Computed values

r2SCAN meta-GGA gives NdBO3 (P-1) (at 600 K) a cutoff frequency for 50% of the phonon heat transport of 61 cm-1 and a cutoff frequency for 90% of the phonon heat transport of 232 cm-1.
HSE06 + SOC gives electrons in the conduction band of FIrS (P3m1, trigonal) a Seebeck coefficient S at T = 600 K and doping concentration 1e+18 cm⁻³ of -741 μV/K, a Seebeck coefficient S at T = 600 K and doping concentration 1e+19 cm⁻³ of -543 μV/K, a Seebeck coefficient S at T = 600 K and doping concentration 1e+20 cm⁻³ of -347 μV/K and a Seebeck coefficient S at T = 600 K and doping concentration 1e+21 cm⁻³ of -166 μV/K.
r2SCAN+U gives O<sub>7</sub>Si<sub>2</sub>Ti<sub>2</sub> (C2/m, monoclinic) an incompressibility of 180 GPa.
r2SCAN + SOC predicts that CoCuS<sub>4</sub>Sn (Imma, orthorhombic) (remark: The undoped crystal's own electrons and holes change the coefficient by 10 μV/K or more up to 10¹⁹ per cm³ at 600 K and up to 10²⁰ at 900 K, and the second set's often at heavier doping and lower temperature too. Those values, of which some even have their sign reversed, hang on the gap, and on giving electrons and holes the same relaxation time. r2SCAN usually makes a gap too narrow) has a relaxation-time-normalized electrical conductivity of the undoped crystal parallel to the a axis at 300 K of 9.1e-05 ×10¹⁸ per Ω m s, a relaxation-time-normalized electrical conductivity of the undoped crystal parallel to the a axis at 600 K of 0.062 ×10¹⁸ per Ω m s, a relaxation-time-normalized electrical conductivity of the undoped crystal parallel to the a axis at 900 K of 0.72 ×10¹⁸ per Ω m s, a σ<sub>b</sub>/τ (undoped, 300 K) of 0.00010 ×10¹⁸ per Ω m s, a σ<sub>b</sub>/τ (undoped, 600 K) of 0.075 ×10¹⁸ per Ω m s and a σ<sub>b</sub>/τ (undoped, 900 K) of 0.87 ×10¹⁸ per Ω m s.